When Y4Co4InGa (space group C2/m) is calculated with r2SCAN, the net moment is 0.36 μB/atom.

When MnGeF6 (space group P-1) is calculated with HISS, the net moment is 0.00 μB/atom.

When TaRhAuMn (space group I4̄m2, tetragonal) is calculated with HSE06, the net moment is 0.00 μB/atom.

We ran r2SCAN on Mn₅As (space group Cmmm, orthorhombic) (remark: doubtful: it relaxed to a cell whose proportions differ from the given one's by over 8%) and found that its net moment is 3.21 μB/atom.

When YBaCuFeO5 (space group P4mm) (+2% uniaxial strain along [001]) is calculated with PBEsol (remark: not the ground state), the net moment is 0.49 μB/atom.

When Nb₃VAu₄Al₄ (space group C2/m, monoclinic) is calculated with r2SCAN, the net moment is 0.18 μB/atom.

When W₃Fe₅ (space group P4/mmm, tetragonal) (at 1.5 GPa) is calculated with LDA (VWN), the net moment is 1.12 μB/atom.

When CaFeOTe (space group P21/m) (on the lattice of CaFeOSe) is calculated with TASK, the net moment is 0.00 μB/atom.

When TaMnIrNi (space group Pmmm) is calculated with r2SCAN+rVV10, the net moment is 0.69 μB/atom.

We ran HSE06 on MnSn₂ (space group I4/mcm, tetragonal) and found that its net moment is 1.31 μB/atom.

When FeAs2O (space group Pmc21) (-3.6% uniaxial strain along [100]) is calculated with HSE06+D3(BJ), the net moment is 0.00 μB/atom.

When TbSBr (space group P4/nmm, tetragonal) is calculated with PBEsol, the net moment is 1.99 μB/atom.

We ran r2SCAN on K₂MnCl₄Br₂ (space group I4/mmm, tetragonal) ((001) biaxial strain, ε = +1.2%) and found that its net moment is 0.33 μB/atom.

When Mn2Rh2BiSb (space group P-4m2) is calculated with AM05, the net moment is 1.17 μB/atom.

When MgZrFe4 (space group F-43m) is calculated with LDA, the net moment is 0.96 μB/atom.

When Fe₃SnAl₂ (space group P4/mmm, tetragonal) is calculated with PBEsol+SOC, the net moment is 0.19 μB/atom.